DFT results

HSE06 on r²SCAN geometries predicts that an O atom (bonded to 1 In, 1 Ga and 1 Zn at 1.83 to 2.08 Å) in a-InGaZnO (In:Ga:Zn = 1:4:1) (defect-free, melt-quenched sample 8) (remark: such values missed their lab check; a learned potential made the glass) has a ¹⁷O quadrupolar coupling constant C_Q of 5.89 MHz.
PBEsol on rescaled r²SCAN geometries predicts that a freestanding 0.65 nm (0001) film of osmium (Os) (space group P6₃/mmc, #194) (3-atomic-layer slab, ordered N adsorption on the top side at a coverage of 7.7 × 10¹⁴ atoms/cm²) has a N(EF) per atom of the conductor of 0.881 states/(eV atom).